We ran vdW-DF-C09 on Lu1 O2 Rb1(11$\bar{2}$0) (space group P6$_{3}$/mmc, #194) (8.5 Å film) (remark: doubtful: it includes the strain energy of another functional's geometry) and found that its surface energy is 1.26 J/m2.
When a (100) film of Al1 Ca1 Zn1 (about 9 Å thick (on the ordered crystal's own axes)) is calculated with DFT (PBEsol), the lattice constant a is 7.198 Å, the lattice constant b is 7.767 Å, the mean distance to the nearest neighbour is 2.781 Å and the height between the outermost atoms is 7.089 Å.
We ran HSE06 hybrid DFT on a (10-10) film of Au3 Rh2 Y3 (about 12 Å thick (on the ordered crystal's own axes)) and found that its work function is 3.34 eV.
We ran DFT-LDA on As2 Ga1 In1 (space group Cmmm, #65) and found that its energy of formation is -0.17 eV/atom.
When a neutral gold vacancy (4-fold site) in Au3 Ga4 La2 Zn1 (space group P$\bar{4}$m2, #115) (30-atom cell, from the pure elements) is calculated with DFT (PBEsol), the defect formation energy is 1.81 eV.
We ran OFR2 on Pd4CuAl3 (space group P4/mmm) and found that its density of states within about 0.4 eV of the Fermi level is 0.325 states/eV per atom.
We ran HSE06 hybrid DFT on C1 Ge1 Ti3(110) (space group Cmcm, #63) (9.1 Å film) and found that its computed band gap is 0.00 eV.
We ran PET-OMat-S (machine-learned potential) on the (100) surface of PdNiGeSi (space group Pmn21) (6.7 Å film) and found that its surface energy is 1.19 J/m2.
When Hf substituting for Y (next to 5 P and 1 Se) in Y4P3Se (space group I4/mmm) (1 in 16) is calculated with DFT (PBEsol), the density of states within about 0.4 eV of the Fermi level is 0.249 states/eV per atom.
When Co1 Ni5 Rh4 (space group C2/m, #12) is calculated with r2SCAN+rVV10 (remark: doubtful: it includes the strain energy of another functional's geometry), the energy of formation is 0.02 eV/atom.
We ran HISS on nitrogen incorporated on the carbon sublattice (site 4 of 4) in C8 Ta7 V1 (space group P$\bar{1}$, #2) (1 in 16) and found that its density of states within about 0.4 eV of the Fermi level is 0.239 states/eV per atom.
We ran r2SCAN meta-GGA on a neutral As vacancy (site 2 of 7) in In3GaAl3As7 (space group Imm2) (28-atom cell, from the pure elements) (remark: doubtful: it includes the strain energy of another functional's geometry) and found that its defect formation energy is 4.13 eV.
We ran HSE06 hybrid DFT on Se substituting for Cl (site 5 of 6) in Li2AgMnCl6 (space group P1) (16.7% Se) (remark: doubtful) and found that its computed widest gap near the Fermi level is 1.773 eV, its computed gap between filled and empty levels is 1.242 eV, its net spin moment of the cell is 3 μB and its largest spin moment on one atom is 4.134 μB.
We ran r2SCAN+rVV10 on Ge1 Ni1 Zr1(100) (space group P4/nmm, #129) (13.3 Å film) and found that its work function is 4.05 eV.
We ran HSEsol on Cr2 Mn3 V4(11$\bar{2}$0) (space group P$\bar{3}$m1, #164) (8.0 Å film) and found that its computed band gap is 0.00 eV.
We ran r2SCAN meta-GGA on the (010) surface of Cd2ZnSeTe2 (space group Cmc21) (7.6 Å film) and found that its surface energy is 0.27 J/m2.
We ran HSE06 hybrid DFT on Ge1 Hf1 O4(100) (space group P4/nbm, #125) (5.1 Å film) and found that its mean distance to the nearest neighbour is 1.830 Å, its distance between the film's outermost nuclei is 4.298 Å and its shortest distance between two atoms is 1.775 Å.
When N3 Y4(11$\bar{2}$0) (space group R$\bar{3}$m, #166) (6.9 Å film) is calculated with r2SCAN meta-GGA, the density of states within about 0.2 eV of the Fermi level is 0.746 states/eV per atom.
When TiSi2-type RuAl$_{2}$(001) (6.6 Å film) is calculated with r2SCAN meta-GGA, the mean distance to the nearest neighbour is 2.569 Å, the distance between the film's outermost nuclei is 4.507 Å and the shortest distance between two atoms is 2.516 Å.
When Pt1 S2 Sn1 Te2(010) (space group Imm2, #44) (7.8 Å film) is calculated with WC (remark: doubtful: it includes the strain energy of another functional's geometry), the surface energy is 0.36 J/m2.
When B4 Re1 U1(010) (space group Cmmm, #65) (9.3 Å film) is calculated with DFT (PBEsol), the work function is 3.21 eV.
When In2 Se4 Te4 Zn5 (space group C2, #5) is calculated with PET-OMAD-S+D3(BJ) (machine-learned potential), the energy of formation is -0.40 eV/atom.
We ran r2SCAN meta-GGA on a substitutional boron atom in AA-stacked graphite (C) (1 in 36) (remark: doubtful) and found that its net spin moment of the cell is 0.194 μB and its largest spin moment on one atom is 0.016 μB.
When Al1 Nb5 (space group C2/m, #12) is calculated with r2SCAN+D3(BJ)+SOC, the density of states within about 0.4 eV of the Fermi level is 0.890 states/eV per atom.